DFT results

Task: estimate the RPBE ΔSCF on r2SCAN+rVV10 geometries result for a surface Ru atom (bonded to 9 Ru, and to 2 C and N of the adsorbate; 0.1 Å below the adsorbate-free surface's top heavy atom) beside intact adsorbed benzotriazole on clean Ru(0001) surface (coverage 0.99 per nm²) (remark: its lab check passed, but had no case like this).
Answer: Ru 3d5/2 binding energy (referenced to the Fermi level, calibrated to one measured line) 279.65 eV and ΔEB(Ru 3d5/2) relative to the substrate line -0.34 eV

Q: What does PBEsol on rescaled r2SCAN geometries give for a free-standing 0.44 nm thick (100) film of CoSi in P213 (8 atomic layers, both faces Co/Si-terminated and cut 1.32 Å above the next Co/Si layer, 300 K, current along the less conductive in-plane <100> axis) (remark: not checked against measurements; functionals differ widely on its moments)?
A: The G_ball/W (ΔEF = -0.2 eV) is 2.92 G₀/nm, the G_ball/W (ΔEF = -0.1 eV) is 3.28 G₀/nm, the G_ball/W (ΔEF = +0.1 eV) is 2.74 G₀/nm and the G_ball/W (ΔEF = +0.2 eV) is 2.50 G₀/nm.